Calculated properties

| Crystal | Space group | Case | Functional | Energy relative to the unstrained cell [meV/atom] | Mean in-plane stress, positive in tension [GPa] |
|---|---|---|---|---|---|
| Sr$_2$TaNbF$_{14}$ | #6 | (001) biaxial strain, ε = -1.5% | DFT-r2SCAN | 2.056 | -1.684 |